* amorphous InGaZnO₄ with a low mass density of 4.75 g cm⁻³, O atom (bonded to 3 In; 3.28 Å from the defect) at interstitial H (charge -1; as a hydroxyl; nearest metals Zn at 2.4 Å, Zn at 2.4 Å, Zn at 2.5 Å, Zn at 2.5 Å and Ga at 2.6 Å): DFT-r2SCAN (remark: not checked against measurements; a learned potential made the glass; it may ionize in a larger cell; metals trap two of the electrons, and in HSE06 such forms are almost never as stable as charge +1; without the cell's charged background, about 0.2 eV higher per unit of positive charge; with the core hole its sign may differ) O 1s XPS binding energy shift (initial-state approximation) referenced to the mean of all O sites in the defect-free film -0.33 eV, defect-induced initial-state shift in the O 1s binding energy of the same atom -0.36 eV
* α-cristobalite SiO₂(101) surface with 4.9 single silanols/nm², etch step (*O)3HfF + H2O(g) → (*O)2HfF(OH)···*OH (H2O adding across the Hf-O back bond; Hf in place of the reacting Si atom), 1.63 nm² cell: HSE06-D3(BJ)//r2SCAN+rVV10 theoretical electronic gap of the starting thin slab model, counting surface states 7.67 eV, pre-reaction highest occupied energy level of the slab with respect to vacuum -9.11 eV, position of the slab's lowest empty level prior to reaction, with the vacuum level set to zero -1.45 eV, theoretical thin-slab band gap including surface states at the transition state 7.63 eV, theoretical Eg of the thin slab with adsorbed products, surface states included 7.62 eV